the gas-phase reaction MgEt2 + H2O → MgEt(OH) + C2H6 was studied in ωB97M-V//PBE0-D3(BJ) (remark: not checked against measurements), where its ΔH_rxn at 298 K equals -153.6 kJ mol⁻¹, its Gibbs free energy of reaction at 298 K and 1 bar equals -157 kJ mol⁻¹, its Gibbs free energy of reaction at 500 K and 1 bar equals -159 kJ mol⁻¹ and its Gibbs free energy of reaction at 700 K and 1 bar equals -160 kJ mol⁻¹. Within r2SCAN + Landauer transport, the bcc Mo(110)/N (7.1 atoms/nm²)/bcc Mo(110) interface (stacking from bottom to top, close-packed rows parallel) (remark: this method missed its lab check on sharp joins of pure metals; an idealized interface) is found to have an ASR (area-specific resistance) of 0.879 fΩ m², an average electron reflection coefficient of 50.4 % and a specific Landauer conductance (per unit area) of 0.5737 ×10¹⁵ S/m².